Computed values

| Crystal | Space group | Case | Theory | Remark | Result | observed |
|---|---|---|---|---|---|---|
| CsDyCdSe3 | #63 | - | HSE | 4f levels left out | calculated E_g 3.07 eV | band gap 2.51 eV (single crystal, (001) face) |
| Zr6Sn2C | Fm-3m | - | r²SCAN | - | crystallographic density D_x 7.17 g/cc; cohesive energy of the solid 5.90 eV per atom; density of states at the Fermi level 0.344 per eV per atom | - |
| CuGe2 | #63 | - | r²SCAN | - | G 33 GPa; tensile modulus 86 GPa | - |
| BaSc2HfInCO | #129 | - | r²SCAN | - | crystallographic density D_x 6.31 g/cc; energy above the convex hull of competing phases 125 meV/atom; cohesive energy of the solid 5.54 eV per atom; density of states at the Fermi level 0.39 per eV per atom | - |
| TaPtGa(210) slab | #216 | - | GGA-PBEsol | - | E_surf 2.39 J m⁻² | - |
| alpha′-Ag3In | #221 | - | r²SCAN | - | magnetic moment per atom 0.00 μB per atom | - |
| Ba6Ti5OS15 | #20 | - | HSE | - | calculated smallest valence-to-conduction band separation at the same k-point 1.50 eV; calculated SOC-corrected band gap 1.49 eV | - |
| LiSrAl2N3 | #194 | - | r²SCAN | - | E_f -1.04 eV per atom | - |
| Na18MnV5Cl36 | P2 | - | HSE | the magnetic order is undecided | maximum local magnetic moment 3.75 μ_B; μ_0M 0.10 T; E(lowest non-FM order) − E(FM) 0.0 meV per magnetic atom | - |
| HfReO4(AsO4) | P21/m | - | r2SCAN+rVV10 | - | crystallographic density D_x 4.85 g/cc; cohesive energy of the solid 5.84 eV per atom | - |
| SmIrIn(11-21) slab | #189 | - | r²SCAN | - | r2SCAN E_ads(CH4, molecular) -0.20 eV | - |
| MoO(OH) | Pnma | - | r2SCAN+U | - | bulk modulus B 129 GPa | - |
| CuCd2GaTe4 | #121 | - | HSE06+D3 | - | E_f -0.39 eV per atom | - |
| ScVO3 | #62 | - | r2SCAN+U | - | G 82 GPa; tensile modulus 217 GPa | - |
| ZnS2 | Pa-3 | interstitial H | r2SCAN, against HSE06's band edges | - | depth of the donor charge transition level from the CBM 1.82 eV; defect acceptor level above the valence band edge 0.68 eV; ionisation energy of the defect's deepest level with respect to the closer band edge 0.68 eV; H⁺ interstitial formation energy at the valence band edge 1.05 eV | - |
| CoGa(BO3)2 | #148 | - | r²SCAN | - | G 135 GPa; tensile modulus 338 GPa | - |